DFT results

Formula; Symmetry; System; Method; Remark; Result
beta-trisilicon tetranitride; -; N_Si, charge 0, C1 symmetry, local vibrational mode: the 2nd highest of 3 found about its light atoms, in a phonon gap; r2SCAN meta-GGA; "its lab check passed, but had no case like this; further local modes may be missing"; "change in harmonic vibrational frequency on ¹⁵N labelling of the ¹⁴N atom of the defect -3.9 cm^-1; change in harmonic vibrational wavenumber when one ¹⁴N lying 1.46 Å from the defect's nitrogen is replaced by ¹⁵N -10.1 cm^-1"
4H-SiC; P63mc; interstitial C next to interstitial N, 4H polytype, charge +1, Cs symmetry, local vibrational mode: the highest of 5; r2SCAN meta-GGA; -; "harmonic isotopic shift Δν relative to ¹²C on ¹³C labeling of the defect's C atom -38.1 cm^-1; harmonic isotopic shift Δν relative to ¹²C on ¹³C labeling of a single site 1.34 Å from the C of the defect -17.3 cm^-1"
monoclinic hafnium dioxide; -; N_O-H_i complex, charge +2, at a 3-fold site of O, C1 symmetry, local vibrational mode: the highest of 3, mainly a stretch of N-H; r2SCAN meta-GGA; -; "deuterium isotopic shift Δν in the harmonic approximation (D substituted for the defect H) -916.3 cm^-1; ν(H)/ν(D) (harmonic, H → D at the defect) 1.369; change in harmonic vibrational frequency on ¹⁵N labelling of the ¹⁴N atom of the defect -7.4 cm^-1"
gallium(III) nitride (GaN); -; Mn_Ga-H_i complex, charge 0, C3v symmetry, local vibrational mode: the highest of 3, mainly a stretch of N-H; r2SCAN meta-GGA; -; "deuterium isotopic shift Δν in the harmonic approximation (D substituted for the defect H) -925.7 cm^-1; ν(H)/ν(D) (harmonic, H → D at the defect) 1.374; harmonic wavenumber shift Δν for ¹⁵N-for-¹⁴N substitution at one nitrogen atom 1.02 Å from the defect's hydrogen -6.4 cm^-1"
alpha-quartz silicon dioxide; P3221; C_Si-Ge_Si complex, charge 0, C1 symmetry, local vibrational mode: the 5th highest of 5, in a phonon gap; r2SCAN meta-GGA; "its lab check passed, but had no case like this; may lie within the host's longitudinal optical band"; harmonic isotopic shift Δν relative to ¹²C on ¹³C labeling of the defect's C atom -6.2 cm^-1
sapphire (aluminium oxide); -; C_Al-C_Al complex, charge +2, Ci symmetry, local vibrational mode: the 2nd highest of 6, shared by the defect's C and C; r2SCAN meta-GGA; its lab check passed, but had no case like this; harmonic vibrational frequency shift on substituting ¹³C for both ¹²C atoms of the defect -42.4 cm^-1
elemental silicon (Si); -; S_Si-O_i complex, charge 0, Cs symmetry, local vibrational mode: the highest of 2, an asymmetric Si-O-Si stretch; r2SCAN meta-GGA; -; "ν_harm(¹⁸O) − ν_harm(¹⁶O) for isotopic substitution of the defect O -41.4 cm^-1; change in harmonic wavenumber when one silicon-28 atom 1.65 Å from the defect's oxygen is replaced by silicon-30 -4.6 cm^-1"
InGaZnO4; P2/m; N on O's site next to Zn on Ga's site, Ga and Zn ordered in rows, charge +3, C1 symmetry, local vibrational mode: the 3rd highest of 3, mostly of atoms other than the defect's N; r2SCAN meta-GGA; "its lab check passed, but had no case like this; may lie within the host's longitudinal optical band"; change in harmonic vibrational frequency on ¹⁵N labelling of the ¹⁴N atom of the defect -1.9 cm^-1